DFT results

crystal & case & theory & remark & result \\
\hline
α-quartz SiO2(10-10) with 7.6 vicinal silanols per nm² & reaction O-H* + HfCl4 → O-HfCl3* + HCl (first ligand exchange), surface cell area 1.31 nm² & RPBE//r²SCAN+rVV10 & not checked against measurements & adsorption energy before reaction (negative if bound) 0.25 eV; reaction energy (from the separated reactants to the separated products) 0.44 eV; reaction energy (from the separated reactants to the separated products, at the best site found) 0.62 eV; reaction energy (from the separated reactants to the adsorbed products, before desorption) 0.78 eV; desorption energy of the gaseous product -0.34 eV \\
clean Al0.5Ga0.5As(110) & reaction AsH3(g) → AsH2* + H* (dissociative adsorption; AsH2 goes to the Ga atom and H to the As atom) at two bonded surface atoms (bare Ga and bare As), 1.36 nm² cell & r²SCAN+rVV10 & not checked against measurements; one random arrangement of the alloy & adsorption energy before reaction (negative if bound) -0.67 eV; reaction energy (from the separated reactants to the product) -0.71 eV \\
otherwise H-terminated Si(110) & reaction Si3H8(g) → Si3H7* + H* (dissociative adsorption) at two bonded surface atoms (bare Si and bare Si), 1.25 nm² surface cell & rev-vdW-DF2//r²SCAN+rVV10 & not checked against measurements & adsorption energy before reaction (negative if bound) -0.67 eV; reaction energy (from the separated reactants to the product) -2.33 eV \\
β-ZrF4(100) & ligand transfer F* + BCl3 → Cl* + BFCl2, which hands Cl to a top Zr atom (originally bonded to 6 F; already with 2 Cl in place of as many F), 1.54 nm² cell & rev-vdW-DF2//r²SCAN+rVV10 & not checked against measurements & adsorption energy before reaction (negative if bound) -0.35 eV; reaction energy (from the separated reactants to the adsorbed products, before desorption) 0.42 eV \\
otherwise Cl-covered Si(001)-2×1 & reaction C2H2(g) → C2H2* (addition to dangling bonds; one C atom bonds to each site) at the two atoms of one dimer (bare Ge and bare Ge), 2.36 nm² cell & HSE06-D3(BJ)//r²SCAN+rVV10 & not checked against measurements & adsorption energy before reaction (negative if bound) -0.80 eV; reaction energy (from the separated reactants to the product) -2.34 eV \\
β-Si$_3$N$_4$(0001) terminated with 6.0 NH$_2$ and 6.0 NH groups per nm² & reaction N-SiH3* + N → N-SiH2* + NH (hydrogen abstraction by a radical; following N-H* + SiH3(NiPr2) → N-SiH3* + HNiPr2; the grafted Si is bonded to one NH of the surface), 1.50 nm² surface cell & HSE06-D3(BJ)//r²SCAN+rVV10 & not checked against measurements; no other adsorption site was searched & adsorption energy before reaction (negative if bound) -0.09 eV \\
bare Mo(110) surface & reaction TiCl4 → TiCl3* + Cl* (dissociative adsorption), surface cell area 1.12 nm² & r²SCAN+rVV10 & not checked against measurements & adsorption energy before reaction (negative if bound) -3.96 eV; reaction energy (from the separated reactants to the product, at the best site found) -3.95 eV \\
fluorinated monoclinic ZrO$_2$($\bar{1}$11) surface at a F coverage of 18.0 nm⁻² & ligand transfer F* + Hhfac → hfac* + HF, which hands hfac to a top Zr atom (originally bonded to 5 F and 3 O), surface unit cell of 1.33 nm² & RPBE//r²SCAN+rVV10 & not checked against measurements; the starting site has a lower form; the surface is metastable, as it has a lower form & adsorption energy before reaction (negative if bound) 0.48 eV; reaction energy (from the separated reactants to the separated products) 1.23 eV; reaction energy (from the separated reactants to the adsorbed products, before desorption) 2.07 eV \\
(10$\bar{1}$4) surface of NiCl$_2$ & ligand transfer Cl* + CF3COOH → CF3COO* + HCl, which hands CF3COO to a top Ni atom (originally bonded to 5 Cl), surface unit cell of 1.44 nm² & r²SCAN+rVV10 & not checked against measurements & adsorption energy before reaction (negative if bound) -0.98 eV; reaction energy (from the separated reactants to the separated products) 0.52 eV; reaction energy (from the separated reactants to the adsorbed products, before desorption) -0.04 eV; desorption energy of the gaseous product 0.56 eV; reaction energy (from the separated reactants to the separated products, in the surface's lowest form found) 0.26 eV \\
Al$_2$O$_3$(0001) (α phase, bare surface) & etch step *Al + *OH + HCl(g) → *Al-Cl + H2O(g) (HCl turning OH into H2O; once the site has reacted with 1 HCl), surface unit cell of 1.37 nm² & rev-vdW-DF2//r²SCAN+rVV10 & not checked against measurements & adsorption energy before reaction (negative if bound) -0.83 eV; reaction energy (from the separated reactants to the separated products) 0.44 eV; reaction energy (from the separated reactants to the adsorbed products, before desorption) -0.95 eV; desorption energy of the gaseous product 1.39 eV \\
hydroxylated monoclinic HfO2(-111), with 2.3 terminal OH and 2.3 bridging OH per nm² & reaction O-H* + AlMe2Cl → O-AlMeCl* + CH4 (first ligand exchange), 1.31 nm² surface cell & RPBE//r²SCAN+rVV10 & not checked against measurements & adsorption energy before reaction (negative if bound) -0.77 eV; reaction energy (from the separated reactants to the separated products) -2.25 eV; reaction energy (from the separated reactants to the separated products, at the best site found) -2.73 eV; reaction energy (from the separated reactants to the adsorbed products, before desorption) -2.17 eV; desorption energy of the gaseous product -0.08 eV \\
clean GaN(000$\bar{1}$) 2x2, Ga adatom model & reaction N2H4(g) → N2H3* + H* (dissociative adsorption; N2H3 goes to the Ga adatom and H to the N rest atom) at an adatom and the nearest rest atom (bare Ga and bare N), surface cell area 1.05 nm² & HSE06-D3(BJ)//r²SCAN+rVV10 & not checked against measurements & adsorption energy before reaction (negative if bound) -1.90 eV; reaction energy (from the separated reactants to the product) -3.01 eV \\
amorphous InGaZnO$_4$ with 6.9 OH/nm² & reaction O-SiH2I* + H2O → O-SiH2(OH)* + HI (co-reactant's ligand exchange; following O-H* + SiH2I2 → O-SiH2I* + HI; the grafted Si is bonded to one O of the surface), surface cell area 1.16 nm² & HSE06-D3(BJ)//r²SCAN+rVV10 & not checked against measurements; one patch of a glass that a learned potential made & adsorption energy before reaction (negative if bound) -0.91 eV; reaction energy (from the separated reactants to the separated products) 0.16 eV; reaction energy (from the separated reactants to the separated products, at the best site found) -0.23 eV; reaction energy (from the separated reactants to the adsorbed products, before desorption) -0.43 eV; desorption energy of the gaseous product 0.59 eV \\
monolayer MoS2, with one top S in 16 missing & etch step SF6(g) → F (on 3 Mo) + SF5 (near the surface, with no covalent bond to it), where the SF5 is held as an anion (SF6 breaking its S-F bond), 1.40 nm² cell & r²SCAN+rVV10 & not checked against measurements & adsorption energy before reaction (negative if bound) -0.31 eV; reaction energy (from the separated reactants to the product) -1.06 eV \\
amorphous HfF4 & ligand transfer F* + SiCl4 → Cl* + SiFCl3, which hands Cl to a top Hf atom (originally bonded to 6 F), 1.39 nm² cell & HSE06-D3(BJ)//r²SCAN+rVV10 & not checked against measurements; one site of one small amorphous model & adsorption energy before reaction (negative if bound) -0.57 eV; reaction energy (from the separated reactants to the separated products) -0.33 eV; reaction energy (from the separated reactants to the adsorbed products, before desorption) -0.76 eV; desorption energy of the gaseous product 0.43 eV \\
OH-terminated anatase TiO$_2$(001) with 4.7 terminal OH groups per nm² & reaction O-Ti(OiPr)3* + H2O → O-Ti(OH)(OiPr)2* + iPrOH (co-reactant's ligand exchange; following O-H* + Ti(OiPr)4 → O-Ti(OiPr)3* + iPrOH; the grafted Ti is bonded to one O and one OH of the surface), surface cell area 1.28 nm² & HSE06-D3(BJ)//r²SCAN+rVV10 & not checked against measurements & adsorption energy before reaction (negative if bound) -0.59 eV; reaction energy (from the separated reactants to the separated products, at the best site found) 0.12 eV \\